Simulation summary

m-HfO₂, F substitutional on O neighboring an O-site vacancy by HSE06 => Eb (Fermi level at the host's own trapped hole's level, isolated defects minus complex) -0.38 eV, Eb (EF at midgap, isolated defects minus complex) -0.38 eV, Eb (EF at the CBM, isolated defects minus complex) 0.50 eV, Eb (neutral defects, isolated defects minus complex) 0.54 eV